Calculated properties

TASK predicts that an O vacancy near the interface of amorphous Al2O3 on amorphous InGaZn4O7 (3.8 Å into the amorphous InGaZn4O7 from interface 2, at a site bonded to 1 Ga + 1 In + 1 Zn) (remark: one site in one model; shallow levels aren't counted; the defect moves or rebonds away from this site; a nearby site is lower; a lower state of another sort isn't counted; a lower structure may be missing) has an equilibrium charge state for E_F = E_VBM of a-InGaZn₄O₇ of 2 e and a most stable charge state when E_F lies at the CBM of a-InGaZn₄O₇ of 0.00 e.